DFT results

When C14H11DyN2O11 (P-1) is calculated with r2SCAN+rVV10, the ΔE(VB1–VB2) is 0.02 eV.
When L12 MnNi3 (Pm-3m, no. 221) is calculated with DFT (r2SCAN), the λ_dip (reflectance) is 700 nm and the reflectance R(λ_dip) is 46 %.
When MgZn3F8 (Cm) is calculated with DFT (r2SCAN), the electron effective mass me* at 6° from a is 0.54 m_e and the effective electron mass m*e (⊥ to that direction) is 0.53 m_e.
We ran r2SCAN+rVV10 on C13H20O2 (Cc, no. 9) and found that its ΔE(VB1–VB2) is 0.00 eV.
We ran DFT (r2SCAN) on Al1 Au3 Ca1 Sn1 (C2/c, no. 15) and found that its bare Drude plasma energy is 3.98 eV, its smallest principal value of unscreened ħω_p is 3.02 eV, its lowest-energy plasmon is 10.63 eV, its plasmonic quality factor −ε1/ε2 at 633 nm is 0.72, its fraction of incident sunlight absorbed by an opaque specimen is 30 % and its VLT (10 nm film) is 23 %.
When N4 Rb2 Th1 U1 (P2/m, no. 10) is calculated with r2SCAN + SOC, the spin splitting ΔEVB is 0.00 meV, the valence-band spin-splitting coefficient α is 0.00 eV Å, the conduction-electron spin splitting is 0.00 meV and the spin-splitting parameter α of the conduction band is 0.00 eV Å.
When SrY2In2 (P4/mbm) is calculated with DFT (r2SCAN), the heat of formation is -0.45 eV/atom.
We ran DFT (r2SCAN) on Cu2 La4 O1 (I4/mmm, no. 139) and found that its ε2 at 0.5 eV excluding the intraband (Drude) term is 41, its ε2 at 0.75 eV excluding the intraband (Drude) term is 35, its ε2 at 1 eV excluding the intraband (Drude) term is 30, its ε2 at 1.25 eV excluding the intraband (Drude) term is 22, its ε2 at 1.5 eV excluding the intraband (Drude) term is 18 and its ε2 at 2 eV excluding the intraband (Drude) term is 17.
When Ce2 Rb3 Se6 Y1 (C2/m, no. 12) is calculated with r2SCAN+rVV10, the net magnetization is 0.00 μB per atom.
We ran DFT (r2SCAN) on Pd1 Ru4 Zr5 (P4/mmm, no. 123) and found that its volume-normalized absorption cross section of a small nanosphere in water (400–700 nm) is 12 μm²/μm³ and its volume-normalized absorption cross section of a small nanosphere in water (700–1350 nm) is 5.0 μm²/μm³.
When Cu1 Ga1 Hf1 Se3 (Cmcm, no. 63) is calculated with r2SCAN shifted to the HSE06 gap, the n∞ is 3.35, the high-frequency dielectric constant ε∞ is 11.2, the real part of the complex refractive index at 589 nm is 3.84, the long-wavelength birefringence is 0.237, the birefringence at 589 nm is 0.495 and the direct optical absorption onset E_onset at 1 μm⁻¹ is 1.33 eV.
When Co2 Pt1 W1 (I-4m2, no. 119) is calculated with DFT (r2SCAN), the W 5d partial density of states at the Fermi level per eV per W atom is 0.76, the Co 3d partial density of states at the Fermi level per eV per Co atom is 0.47 and the Pt 5d partial density of states at the Fermi level per eV per Pt atom is 0.21.
When Bi1 Ca1 Na1 O3 (C2/c, no. 15) is calculated with DFT (r2SCAN), the DOS effective mass md* of the conduction band is 1.2 m_e, the electron effective density of states (Nc) at 300 K is 3.5e+19 cm^-3, the energy separation to the next conduction band is 0.50 eV, the hole eff. mass is 1.6 m_e, the valence band DOS mass is 3.0 m_e and the hole effective density of states (Nv) at 300 K is 1.3e+20 cm^-3.
We ran DFT (r2SCAN) on Ag2AlCr2S6 (C2/m) and found that its d ln μ/d ln V of the magnetic moment μ is 0.52 and its bulk modulus of elasticity is 62.7 GPa.
We ran DFT (r2SCAN) on Y2PdAuGa4 (Amm2) and found that its DOS at EF with SOC is 0.25 per eV per atom.
We ran DFT (r2SCAN) on F5 Li1 Na1 Sc1 (C2/c, no. 15) and found that its CBM effective mass is 5.80 m_e.
We ran DFT (r2SCAN) on Pt2 Ta3 Ti3 (R32, no. 155) and found that its bulk modulus B0 is 209 GPa.
When Nb2WTe6 (C2/m) is calculated with hybrid DFT (HSE06), the computed band gap with SOC is 0.00 eV.
We ran r2SCAN + SOC on In1 La5 S8 (I-4, no. 82) and found that its spin splitting ΔEVB is 0.00 meV, its valence-band spin-splitting coefficient α is 0.06 eV Å and its conduction-electron spin splitting is 0.00 meV.
We ran hybrid DFT (HSE06) on MgVF6 (C2) and found that its computed Eg is 3.23 eV.
When Ge1 Ni1 V2 (P2_1/m, no. 11) is calculated with DFT (r2SCAN), the d ln μ/d ln V of the magnetic moment μ is 6.50 and the bulk modulus of elasticity is 163 GPa.
We ran DFT (r2SCAN) on Co1 In1 Zn1 Zr1 (F-43m, no. 216) and found that its ε2 at 0.5 eV excluding the intraband (Drude) term is 42, its ε2 at 0.75 eV excluding the intraband (Drude) term is 23, its ε2 at 1 eV excluding the intraband (Drude) term is 40, its ε2 at 1.25 eV excluding the intraband (Drude) term is 38, its ε2 at 1.5 eV excluding the intraband (Drude) term is 33 and its ε2 at 2 eV excluding the intraband (Drude) term is 19.
We ran DFT (r2SCAN) on Y2Hf2O5Se2 (I4/mmm) and found that its pressure coefficient of the band gap dE_g/dP is -12.3 meV/GPa, its computed dE_g/d ln V is 1.50 eV, its computed volume deformation potential of the minimum direct band gap is 1.50 eV and its bulk modulus of elasticity is 122 GPa.
We ran DFT (r2SCAN) on Ca5 Pd1 Pt2 (I4/mcm, no. 140) and found that its mean net atomic charge of Ca from Bader analysis is 1.28 e, its mean net atomic charge of Pd from Bader analysis is -2.39 e and its mean net atomic charge of Pt from Bader analysis is -1.99 e.
We ran DFT (r2SCAN) on Ba1 Ge1 Ir1 Sn2 (I4mm, no. 107) and found that its minimum Ir–Ge interatomic distance is 2.39 Å, its minimum Ir–Sn interatomic distance is 2.66 Å and its minimum Ba–Ge interatomic distance is 3.47 Å.
We ran r2SCAN+U on Ba2 F1 Fe1 O3 (P4/nmm, no. 129) and found that its bulk-to-shear modulus ratio is 2.18, its longitudinal sound velocity is 5.04 km/s, its speed of sound (transverse waves) is 2.69 km/s, its average acoustic velocity is 3.01 km/s, its θD is 356 K and its minimum lattice thermal conductivity is 0.92 W/m·K.
We ran r2SCAN+rVV10 on Na4 Ra1 Sb2 (R-3m, no. 166) and found that its electron mass m* in the basal (ab) plane is 0.16 m_e and its c-axis electron effective mass is 0.11 m_e.
When As3 La2 Ni4 Pt1 (P-4m2, no. 115) is calculated with DFT (r2SCAN), the La 5d partial density of states at the Fermi level per eV per La atom is 0.52, the La 4f partial density of states at the Fermi level per eV per La atom is 0.10, the Ni 3d partial density of states at the Fermi level per eV per Ni atom is 0.87, the Pt 5d partial density of states at the Fermi level per eV per Pt atom is 0.61, the As 4s partial density of states at the Fermi level per eV per As atom is 0.025 and the As 4p partial density of states at the Fermi level per eV per As atom is 0.42.
When Ir2 Ni3 Sr1 (Cmcm, no. 63) is calculated with DFT (r2SCAN), the m(Ir) is 0.27 Bohr magnetons.
We ran DFT (r2SCAN) on Al3 Hf2 Rh1 (R-3m, no. 166) and found that its reflectance at a wavelength of 450 nm is 48 %, its reflectance at a wavelength of 550 nm is 56 %, its reflectance at a wavelength of 633 nm is 58 % and its reflectance at a wavelength of 650 nm is 59 %.
When Nb1 Sc1 Si2 (P2/c, no. 13) is calculated with DFT (r2SCAN), the real dielectric function ε1(633 nm) is 3.8 and the imaginary part of the dielectric constant at a wavelength of 633 nm is 19.
We ran r2SCAN+rVV10 on Bi4 Sn1 Sr3 (Pmn2_1, no. 31) and found that its cell volume per atom is 33.4 Å³ per atom.